## MgO in Fm-3m, Na on Mg's site next to Na on Mg's site, charge 0, spin 1, about D2h symmetry, nucleus: Na with 6 O at 2.20 to 2.30 Å, part of the defect, 2.3 Å from the atom with the most spin, mean of 2 alike
HSE06 results
remark: HSE06, which gave the structure, may spread the hole too far; the isotropic part lacks core polarization
isotropic ²³Na hyperfine coupling a: -6.19 MHz
axial ²³Na hyperfine coupling b (A∥ = a + 2b): -1.49 MHz